Calculated properties

Task: estimate the r2SCAN+rVV10 with HSE06 band edges result for Nd on V's site in VO(PO4) (space group P4/n) (remark: 4f levels left out).
Answer: transition level above valence band (-1/-2) 1.72 eV and transition level below conduction band (-1/-2) 1.38 eV